{"formula": "Fe₂Si₃", "sg": "P-3m1", "xc": "a calculation of the electrons' pair interaction (RPA screening on LDA's bands, with Morel-Anderson retardation)", "Coulomb repulsion μ* for phonons of 25 meV": 0.13}